With DFT (PBE), we obtain for the (10-11) face of ilmenite sodium antimonate (#148) (film thickness 4.5 Å) a specific surface energy of 0.78 J m⁻².
Calculations on the (100) face of tetragonal ordered Zr0.5Ti0.5O2 (#119) (film thickness 7.8 Å) with PBEsol+U (remark: doubtful: it includes the strain energy of another functional's geometry) yield a specific surface energy of 0.75 J m⁻².
Calculations on the (010) surface of CuBiS2 (Pnma) (5.8 Å film) with PET-OMat-S (machine-learned potential) yield a specific surface energy of 0.34 J m⁻².
With DFT (r2SCAN), we obtain for the (10-10) face of cinnabar cadmium telluride (#152) (film thickness 5.2 Å) (remark: doubtful: it includes the strain energy of another functional's geometry) a specific surface energy of 0.28 J m⁻².